Computed values

wurtzite AlN (P63mc), B on Al's site next to Zr on Al's site, charge 0, spin 1/2, about C1 symmetry, nucleus: N with 3 Al at 1.86 to 1.87 Å and 1 Zr at 2.11 Å, 2.11 Å from the atom with the most spin by r²SCAN on HSE06 geometries → CQ(¹⁴N) -0.64 MHz, spin-up minus spin-down electron count in the atom's Voronoi cell 0.041 electrons